ZrCo₂Al in Pm3̄m
functional: MACE-MPA-0 (machine-learned potential)
polycrystalline transverse sound velocity: 2.714 km s⁻¹
Debye temperature (elastic): 377.4 K

Zr4Si2CN in P-3m1, on the lattice of Ti4Si2CN
functional: DFT-HSE06
K_0: 401 GPa

L12 PtCu₃, (110)-plane biaxial strain: +2%
functional: DFT-r2SCAN
average DOS within approximately ±0.2 eV of the Fermi level: 0.413 states/eV per atom
elastic strain energy: 8.753 meV per atom
average of the two in-plane principal stresses (tension taken as positive): 5.611 GPa

MnPt₇ in Cmmm
functional: optPBE-vdW
magnetic moment per atom: 0.54 μB/atom

TiNbCo₂Cu in P4₂/mnm
functional: r2SCAN+rVV10
average DOS within approximately ±0.4 eV of the Fermi level: 0.775 states/eV per atom

Pb₂SnZnS₄ in Pm, under an applied pressure of 8 GPa
functional: DFT-PBEsol
mean atomic volume: 22.0 A^3/atom

Ti₃Nb₃Pt₂ in R32
functional: MS0
mean atomic volume: 16.3 A^3/atom

Ta₂Ru₄CoNi in P4/mmm
functional: DFT-r2SCAN
mean atomic volume: 13.7 A^3/atom

CaBi2NbO6 in R3
functional: DFT (LDA)
calculated energy gap: 0.00 eV

alpha-PbO in P4/nmm
functional: rev-vdW-DF2
second-order elastic constant C11: 64.92 GPa
second-order elastic constant C12: 64.94 GPa
second-order elastic constant C13: 15.48 GPa
second-order elastic constant C33: 19.16 GPa
second-order elastic constant C44: 16.73 GPa

CeCdPO in R3̄m
functional: DFT-PBEsol
max. atomic spin moment m_s: 0.836 μB

SrAl₂SnO₆ in R32
functional: optB88-vdW
remark: doubtful
directionally averaged hole effective mass (harmonic mean): 2.122 m_0

La5Ag4Sn in P4/mmm, +1.12% shear strain between [110] and [001]
functional: DFT (LDA)
average DOS within approximately ±0.2 eV of the Fermi level: 1.086 states/eV per atom

SiGe in I4̄
functional: DFT-r2SCAN
mean atomic volume: 21.3 A^3/atom

WCo₄Pt in F4̄3m
functional: TM
remark: doubtful
mean atomic volume: 11.9 A^3/atom

Cs₂FeF₆ in P3̄m1, AFM stacking of FM (0001) layers
functional: DFT-PBEsol
mean atomic volume: 17.8 A^3/atom